Simulation summary

NbCuZn (Cmcm)
functional: MACE-MPA-0 (machine-learned potential)
bulk modulus: 144 GPa

Zn2GeSiN4 (I-4)
functional: PET-OMat-S (machine-learned potential)
bulk modulus: 174 GPa

orthorhombic Mg3ZnCd (Imm2)
functional: HSE06 hybrid DFT
bulk modulus: 44 GPa

monoclinic MnRuP4 (P2/m)
functional: MACE-MPA-0 (machine-learned potential)
bulk modulus: 161 GPa

trigonal W2Nb4C5Si (P3m1)
functional: PET-OMat-S (machine-learned potential)
bulk modulus: 267 GPa

trigonal SrPbSeO6 (P312)
functional: PET-OMat-S (machine-learned potential)
bulk modulus: 83 GPa

hexagonal PdInSn (P63mc)
functional: DFT (PBEsol)
bulk modulus: 76 GPa

orthorhombic V2Al (Cmcm)
functional: DFT (PBEsol)
bulk modulus: 166 GPa